Computed values

| formula | space group | case | theory | result |
|---|---|---|---|---|
| TiV3Zn2C2 | P3m1 | - | DFT (r2SCAN) | phonon-limited resistivity at 300 K along the most conductive direction (r2SCAN, with any spin-orbit correction) 69.46 μΩ cm |
| Y4N3 (yttrium nitride) | R-3m | - | DFT (r2SCAN) | phonon-limited resistivity at 300 K along the most conductive direction (r2SCAN, with any spin-orbit correction) 21.63 μΩ cm |
| inverse perovskite InLa3O | - | spin-orbit: if heavy | DFT (r2SCAN) | phonon-limited resistivity at 300 K along the most conductive direction (r2SCAN, with any spin-orbit correction) 26.64 μΩ cm; maximum-to-minimum directional resistivity ratio from r2SCAN with any spin-orbit coupling correction 1.00; ρph(77 K) from Ziman's formula (r2SCAN, with any SOC correction) 4.82 μΩ cm; phonon-limited TCR at 300 K 0.359 % per K; Drude relaxation time at 300 K (r2SCAN, with any spin-orbit correction) 13.0 fs; r2SCAN plasma energy including any spin-orbit correction 3.75 eV |
| RhGe (rhodium germanide) | Pnma | - | DFT (r2SCAN) | phonon-limited resistivity at 300 K along the most conductive direction (r2SCAN, with any spin-orbit correction) 20.99 μΩ cm |
| Tb4GaS3 | Pm-3m | - | DFT (r2SCAN) | phonon-limited resistivity at 300 K along the most conductive direction (r2SCAN, with any spin-orbit correction) 19.49 μΩ cm |
| YAlC (yttrium aluminum carbide) | Cmcm | - | DFT (r2SCAN) | phonon-limited resistivity at 300 K along the most conductive direction (r2SCAN, with any spin-orbit correction) 14.20 μΩ cm |
| intermetallic CaCu3Zn2 | P6/mmm | - | DFT (r2SCAN) | phonon-limited resistivity at 300 K along the most conductive direction (r2SCAN, with any spin-orbit correction) 4.63 μΩ cm |
| Ti3CuAl2N (titanium copper aluminum nitride) | Fd-3m | - | DFT (r2SCAN) | phonon-limited resistivity at 300 K along the most conductive direction (r2SCAN, with any spin-orbit correction) 170.41 μΩ cm |